Computed values

L12 HfRh3(111), 4.5 Å film by r2SCAN meta-GGA → surface energy per unit area 2.29 J/m^2
alpha-Bi2Pd(001), 11.2 Å film by DFT-LDA (remark: doubtful: it includes the strain energy of another functional's geometry) → surface energy per unit area 0.56 J/m^2